First-principles data

TiNbMo2 in Imm2, (010) surface, 6.7 Å film
functional: r2SCAN
vacuum work function: 4.56 eV

Ta-W-Mo compound TaWMo in Fmm2, orthorhombic, (100) surface plane, 7.9 Å film
functional: PBEsol
average nearest-neighbor distance: 2.606 Å
slab thickness between the outermost nuclei: 6.343 Å
shortest nearest-neighbor distance: 2.533 Å

PbVO3 in P4mm, N substituting for O (1-fold site), 1 in 18
functional: r2SCAN
remark: doubtful
theoretical maximum gap around the Fermi energy: 0.585 eV

C (carbon), substitutional nitrogen (NC) in a sheet, 1 in 32
functional: PBE
vacuum work function: 3.34 eV